r2SCAN+rVV10 run on Zr2PS2 (space group No. 166), neutral sulfur vacancy defect (VS) finished: change of the net moment by a vacancy = 0.00 μB